Calculated properties

r²SCAN+rVV10 predicts that an MFM capacitor at V = 0 (film: Pca21 Hf₀.₅Zr₀.₅O₂ (001), both electrodes: W (110)) (8 cation planes thick, ordered alloy, bcc W strained to fit the film, abrupt single-domain model, polarization counted from cubic fluorite, at the interface that the polarization points toward) (remark: not checked against measurements) has an interfacial Hf–W contact density (Hf in the film, W in the electrode) of 15.1 per nm², a minimum d(Hf–W) across the interface (film Hf, electrode W) of 2.85 Å and an average Hf–W contact length (Hf in the film, W in the electrode) of 3.30 Å.